Simulation summary

r2SCAN predicts that W replacing Si at the (211) twin in C11b-structured MoSi2 (Si substitutional site, 1.9 Å off the boundary plane, 1 solute/0.85 nm²) (remark: not checked against measurements) has an E_seg vs. substitutional solute in bulk MoSi2 (E_seg < 0: segregation favored) of -1.27 eV.
HSE06 ΔSCF on r2SCAN+rVV10 geometries predicts that a Ti atom (bonded to 4 O, and to O of the surface) of intact adsorbed Ti(OEt)4 on hydroxyl-covered (0001) face of alpha-Al2O3 bearing 15.3 bridged OH groups per square nanometre (surface coverage 0.73 nm⁻²) (remark: not checked against measurements; less sure, as electrons probably drifted into a level that the hole pulls down; less sure for a transition metal in a compound) has a core-level Ti 2p3/2 binding-energy shift (relative to Ti bonded to 4 O in gaseous Ti(OEt)4) of -0.26 eV.